{"formula": "hafnium(IV) silicate", "sg": "I41/amd, No. 141", "case": "defect pair of H at an interstitial site and Ti at the Hf position, charge state +1", "xc": "DFT (r2SCAN)", "remark": "such values missed their lab check, which had only other elements", "initial-state Hf 4f binding-energy shift from the perfect crystal (one atom 3.2 Å from the defect's centre) [eV]": 0.37}
{"formula": "m-hafnium(IV) oxide", "case": "defect pair of Zr at the Hf position and Ca at the Hf position, charge state -2", "xc": "DFT (r2SCAN)", "remark": "such values missed their lab check, which had only other elements", "initial-state Hf 4f binding-energy shift from the perfect crystal (one atom 2.7 Å from the defect's centre) [eV]": -0.52, "initial-state Hf 4f binding-energy shift from the perfect crystal (one atom 3.1 Å from the defect's centre) [eV]": -0.59}